| Compound | System | Method | Remark | Core-level B 1s binding energy (from the vacuum level of the adsorbate-free surface, calibrated to one measured line) [eV] |
|---|---|---|---|---|
| bare, unpassivated amorphous Al2O3 | B atom (in BCl2; bonded to 2 Cl, and to 2 O of the surface) of reacted BCl3 (split into BCl2 (on Al and O) and Cl (on Al)), coverage 0.90 × 10¹⁴ cm⁻² | PBEsol ΔSCF on r2SCAN+rVV10 geometries | its lab check passed, but had no case like this; one small patch, and a learned potential made the glass; other products may be lower | 199.23 |
| ZrO2(-111) (monoclinic, hydroxylated, bridging OH at 4.5 nm⁻²) | B atom (bonded to 3 F, and to O of the surface) of intact adsorbed BF3, coverage 0.75 × 10¹⁴ cm⁻² | HSE06 ΔSCF on r2SCAN+rVV10 geometries | its lab check passed, but had no case like this; a bond of the surface opens | 199.00 |